Simulation summary

gaseous SiCl2(NHtBu), name: (tert-butylamido)dichlorosilicon by binary-encounter-Bethe (BEB) theory on Hartree-Fock orbitals with an ωB97M-V threshold (remark: not checked against measurements) => electron-impact ionization rate coefficient (Maxwellian electrons, kT = 2 eV) 4.9e-16 m³/s, electron-impact ionization rate coefficient (Maxwellian electrons, kT = 3 eV) 3.7e-15 m³/s, electron-impact ionization rate coefficient (Maxwellian electrons, kT = 5 eV) 2.5e-14 m³/s, electron-impact ionization rate coefficient (Maxwellian electrons, kT = 10 eV) 1.4e-13 m³/s
bare Cu(111), isopropoxodimethylaluminium adsorbed, 0.88 nm² cell by rev-vdW-DF2//r2SCAN+rVV10 (remark: this method missed its lab check on desorption) => molecular adsorption energy (negative if bound) -1.14 eV
GaN (gallium nitride), complex of a H interstitial and the N self-interstitial, charge +1, spin 1/2, about C1 symmetry, nucleus: N with 1 H at 1.03 Å, 1 N at 1.34 Å and 2 Ga at 1.97 to 1.99 Å, part of the defect, 1.34 Å from the atom with the most spin by HSE => net p spin on the atom (in its PAW sphere) 0.121 electrons
gaseous MoCpH, name: (cyclopentadienyl)hydridomolybdenum by B2GP-PLYP-D3(BJ)//ωB97X-D3(BJ) (remark: the singlet is spin-contaminated, so the true gap is probably about twice this; a ground state's spin is unsure) => electronic energy of the singlet relative to the triplet 0.25 eV
SiCl4 adsorbed on Si/Ti-terminated Ti5Si3(0001) by rev-vdW-DF2 (remark: this method missed its lab check on binding energies; the program warned about an electronic state; some starts fell apart, so it may be short-lived) => harmonic free energy of adsorption at 10 Pa (200 °C) -1.13 eV, harmonic free energy of adsorption at 10 Pa (300 °C) -0.89 eV, harmonic free energy of adsorption at 10 Pa (400 °C) -0.65 eV
amorphous Si3N4 with 4.3 NH2 and 4.3 NH per nm², full inhibitor layer of methanethiol (bound by MeSH + NH2* → CH3S* + NH3), 1.16 nm² cell, 3.4 molecules per nm² by r2SCAN+rVV10 (remark: one patch of a glass that a learned potential made; the slab has a lower form; this layer may not form) => mean length of the S-Si bonds to the surface 2.16 Å, mean Bader charge of a molecule's largest adsorbed fragment -0.71 e, change in the cell's dipole moment from the uninhibited surface (positive if its positive end points outward) -0.47 e Å
PbZrO3 (lead zirconate) (space group Pbam), Ca replacing Pb, 4h Wyckoff site, 8 O neighbours, mean distance 2.73 Å by r2SCAN with HSE06 band edges (remark: may be too deep) => zero phonon line (hole capture at charge -2) 3.30 eV, relaxation energy (hole capture at charge -2) 0.84 eV, mean phonon energy (hole capture at charge -2) 42 meV, classical barrier to nonradiative capture (hole capture at charge -2) 1.81 eV, emission width at 300 K (hole capture at charge -2) 0.54 eV
hydrogen interstitial (H_i) in amorphous InGaZnO4, charge state +1, hydroxyl group, bonds O–Ga 1.98 Å, O–In 2.20 Å, O–Zn 2.30 Å, nearest H···O contact 2.14 Å by r²SCAN (remark: a learned potential made the glass; this method's wavenumbers just missed their lab check) => harmonic O-H stretch wavenumber 3664 cm-1, O-H bond length 0.969 Å, Bader charge of H 0.58 e
pristine TiN (100) facet, surface Ti atom (bonded to 5 N, and to C of the adsorbate; level with the adsorbate-free surface's top heavy atom) beside intact adsorbed acetone, at a coverage of 0.86/nm² by PBEsol ΔSCF on r2SCAN+rVV10 geometries (remark: its lab check passed, but had no case like this) => core-level Ti 2p3/2 binding-energy shift (relative to the substrate's own line) 0.11 eV
P2* → 2 P* on Si-terminated IrSi(011) (b < a < c setting) by rev-vdW-DF2 (remark: not checked against measurements) => reaction energy (each species adsorbed separately) 0.57 eV
(10-14) MgCl2, reaction Mg(acac)* + Cl* + Hacac(g) → Mg(acac)2* + HCl(g) at a top Mg atom (originally bonded to 5 Cl), cell area 1.56 nm² by HSE06-D3(BJ)//r2SCAN+rVV10 (remark: not checked against measurements) => reaction energy of the ligand's uptake -0.18 eV
vitreous Si4O5N2, reaction Si-O + HF → Si-F + H-O of one molecule with one Si-O bond, one site picked for a low-lying TS, d(Si–O) = 1.64 Å, ∠Si–O–Si = 94°, attacked Si bound to 3 O + 1 N, leaving O to 2 Si by r2SCAN+rVV10 (remark: barely checked against measurements; a learned potential made the glass; probably about 0.2 eV too low, to judge by coupled cluster on molecules) => transition-state energy (relative to the free gas and the empty glass) 0.10 eV, activation barrier (from the molecule's lowest state beside the bond) 0.64 eV
methylated amorphous SiO2 (a model of SiOCH), with 2.8 Si-CH3 and 1.4 OH per nm², reaction [C2H3O2]* + MoO2Cl2 → Cl* + [C2H3O2]MoO2Cl at a full inhibitor layer of acetic acid (bound by AcOH + OH* → C2H3O2* + H2O; 0.7 per nm²), 1.45 nm² cell by r2SCAN+rVV10 (remark: an unconfirmed saddle; one patch of a glass that a learned potential made; the slab may have a lower form) => Bader charge of the reacting Si atom at the transition state 3.28 e, Bader charge of the reacting O atom at the transition state -1.22 e, Bader charge of the reacting Mo atom at the transition state 2.56 e, Bader charge of the reacting Cl atom at the transition state -0.74 e
zinc blende silicon carbide, Fe replacing C by r²SCAN => local moment on the Fe atom (charge +1, in its PAW sphere) 1.18 μB
gas-phase dissociation BEt3 → BEt2 + C2H5 by PBE0-D3(BJ)//ωB97X-D3(BJ) (remark: not checked against measurements) => bond dissociation energy at 0 K 4.09 eV
hydrogen-passivated Si0.5Ge0.5(100)-2×1 surface (one H on each dimer atom), C atom (in C2H6Al; bonded to 3 H and Al; one of 2 alike) of reacted AlMe3 (split into C2H6Al (on Ge) and CH3 (on Si)), at a coverage of 0.82/nm² by PBEsol ΔSCF on r2SCAN+rVV10 geometries (remark: its lab check passed, but had no case like this; one random arrangement of the alloy; other products may be lower) => core-level C 1s binding energy (from the vacuum level of the adsorbate-free surface, calibrated to one measured line) 288.17 eV
a single Co adatom on Si(111), with one H on each top Si atom, including any reaction with the surface by rev-vdW-DF2 (remark: the same calculation in r2SCAN+rVV10 missed its lab check; an atom lies within the surface; it reacts with the surface, and a lower structure may well be missing) => binding energy against the free atom (positive if bound) 3.57 eV
gas-phase reaction Pt(dmae)2 → Pt(dmae) + dmae, dmae: 2-dimethylaminoethoxo by CCSD(T)//PBE0-D3(BJ) (remark: not checked against measurements) => bond dissociation enthalpy at 298 K 548.1 kJ/mol
manganese–osmium neutral-atom pair in isolation, lowest electronic state found, head-on collision, vs. center-of-mass energy by scalar-relativistic PBE0 (remark: not checked against measurements) => distance of closest approach (at 300 eV) 0.847 Å, distance of closest approach (at 1000 eV) 0.640 Å, distance of closest approach (at 3000 eV) 0.4628 Å
one Ru atom on free-standing monolayer 1H-MoTe2 with two Te vacancies, one in each face and as close as they can be, where it lands, in a periodic sheet of 61 atoms by r2SCAN+rVV10 => highest filled level relative to the vacuum (on the atom's side) -5.04 eV, lowest empty level relative to the vacuum (on the atom's side) -4.19 eV
amorphous InGaZnO_x (In/Ga/Zn molar ratio 1/4/1), undefected host, quenched structure no. 2 by HSE06 ΔSCF on r2SCAN geometries (remark: such values missed their lab check; a learned potential made the glass) => change in the mean binding-energy difference O 1s less In 3d (relative to crystalline In2O3) 0.28 eV, change in the mean binding-energy difference O 1s less Ga 2p (relative to crystalline β-Ga2O3) -0.15 eV, change in the mean binding-energy difference O 1s less Zn 2p (relative to crystalline ZnO) -0.07 eV
gas-phase reaction SiH2(NEt2)2 + HF → SiHF(NEt2)2 + H2 by CCSD(T)//PBE0-D3(BJ) => reaction enthalpy at 298 K -150.7 kJ/mol
Al(CH3CH(CH2)CH3)F2 adsorbate on a γ-TiAl(110) slab with a terminating Al layer by rev-vdW-DF2 => zero-point energy change on adsorption -0.01 eV, net Bader charge on the adsorbate -1.05 e, work function change on adsorption (one adsorbate per 1.37 nm²) 0.16 eV, highest harmonic wavenumber of the adsorbate 2992 cm-1
sp²-hybridized amorphous BN, one Kr atom, most favorable site in one cell, center to nearest glass atom 2.87 Å before insertion, shortest contact after insertion 3.05 Å for Kr–N by rev-vdW-DF2 on r2SCAN+rVV10 geometries (remark: not checked against measurements; the glass is a bond-switching model) => solution energy (from the free gas, negative if bound) 0.07 eV